Simulation summary

amorphous In-Ga-Zn oxide (In:Ga:Zn = 2:3:1), O atom (neighbours Ga at 1.83 Å (which has 3 O), Ga at 1.88 Å (4 O), In at 2.47 Å (6 O); 3.23 Å from the defect) at an O vacancy (charge +1; the missing O was bonded to 1 In and 2 Ga; nearest metals Ga at 1.8 Å, In at 2.0 Å, Ga at 2.2 Å, Zn at 3.0 Å and In at 3.2 Å) by r²SCAN (remark: a learned potential made the glass; this form is never the stable one in HSE06) => s-orbital spin population in the atom's PAW sphere 0.005 electrons, spin-up minus spin-down p occupancy of the atom's PAW sphere 0.050 electrons